First-principles data

| formula | symmetry | system | theory | remark | surface energy γ [J/m²] |
|---|---|---|---|---|---|
| ordered PbSe0.75Te0.25(110) slab | #123 | thickness t = 6.2 Å | PET-MAD-S 1.6 (machine-learned potential) | - | 0.1 |
| Y-Au compound YAu4 | #12 | (110) facet, thickness t = 10.6 Å | HSE | doubtful: it includes the strain energy of another functional's geometry | 1.3 |
| La-Ir compound La2Ir | #164 | (10-10) facet, thickness t = 10.9 Å | HSE | doubtful: it includes the strain energy of another functional's geometry | 0.9 |
| Rh-In-Bi compound RhInBi | #216 | (110) facet, thickness t = 11.4 Å | MACE-MPA-0 (machine-learned potential) | - | 0.6 |
| Co5InAl4 | P4/mmm | (101) surface, 11.1 Å film | GGA-PBEsol | - | 2.6 |
| Cu-Zn-Ga compound CuZn3Ga | #63 | (010) facet, thickness t = 11.5 Å | optPBE-vdW | doubtful: it includes the strain energy of another functional's geometry | 0.9 |
| Ca-Mg-Pd compound Ca2MgPd2 | #71 | (100) facet, thickness t = 10.8 Å | r²SCAN | - | 1.0 |
| TiRuFeGe | F-43m | (110) surface, 10.4 Å film | r²SCAN+rVV10 | doubtful: the cells may be in different spin or electronic states, so their differences needn't come from the stated change | 2.8 |
| ZrTi2Nb2N5 (zirconium titanium niobium nitride) | #107 | (110) facet, thickness t = 6.5 Å | r²SCAN+D3(BJ) | - | 1.9 |
| Nb-W compound NbW | #129 | (001) facet, thickness t = 12.9 Å | LDA | doubtful: it includes the strain energy of another functional's geometry | 3.3 |
| CaFe2Si2 (calcium iron silicide) | #139 | (101) facet, thickness t = 3.6 Å | MACE-MPA-0 (machine-learned potential) | - | 1.7 |
| Ca3Ag2Ge4 (calcium silver germanide) | #12 | (010) facet, thickness t = 8.7 Å | LDA | doubtful: it includes the strain energy of another functional's geometry | 1.0 |
| Zr-Ag-Al compound ZrAgAl | #187 | (11-20) facet, thickness t = 9.0 Å | SevenNet-0 (machine-learned potential) | - | 1.3 |
| ScZrSnC (scandium zirconium tin carbide) | #186 | (11-20) facet, thickness t = 5.0 Å | HSE | doubtful: it includes the strain energy of another functional's geometry | 1.9 |
| SrPb2Te3 (strontium lead telluride) | #164 | (11-20) facet, thickness t = 9.2 Å | r²SCAN+rVV10 | doubtful: it includes the strain energy of another functional's geometry | 0.5 |
| Pd2NiTe2 (palladium nickel telluride) | #72 | (110) facet, thickness t = 10.9 Å | HISS | doubtful: it includes the strain energy of another functional's geometry | 0.7 |